DFT results

HSE06 predicts that Sr3Hf2S7 (I4/mmm) has a density of 4.683 g/cm³, a mean distance to the nearest neighbour of 2.623 Å, a lattice constant a of 4.922 Å, a lattice constant c of 24.71 Å and a mean distance from the Sr site to its first shell of neighbours of 3.369 Å.
r2SCAN predicts that ZrSi4C5 (R3m) has a formation energy of -0.21 eV/atom.
r2SCAN gives PbHgZn2Te4 (P3m1) a calculated smallest direct gap of 1.255 eV.
GW (G0W0@PBE) gives B2 PdIn a density of states within about 0.2 eV of the Fermi level of 0.354 states/eV per atom and a mean Fermi velocity of 10.39 10⁵ m/s.
r2SCAN gives La2Pd4Pt2Al (C2/m) ([001] axis strained uniaxially by +3.6%) a lattice constant a of 9.833 Å, a lattice constant b of 5.690 Å, a lattice constant c of 6.445 Å, a density of 10.71 g/cm³, a mean distance to the nearest neighbour of 2.639 Å and a shortest distance from Pt to its first shell of neighbours of 2.531 Å.
TASK predicts that C4H6N2O4 (P-1) (remark: doubtful) has a hole mass (harmonic mean over directions) of 3.501 m_e.
r2SCAN predicts that Mn2V2Se3S3 (Pm) has a density of 4.691 g/cm³, a mean distance to the nearest neighbour of 2.428 Å, a lattice constant a of 6.316 Å, a lattice constant b of 3.604 Å, a lattice constant c of 8.725 Å and a β of the conventional cell of 103.8 °.
r2SCAN predicts that Pb3SiC (Cm) has a mean distance from the Pb site to its first shell of neighbours of 2.814 Å.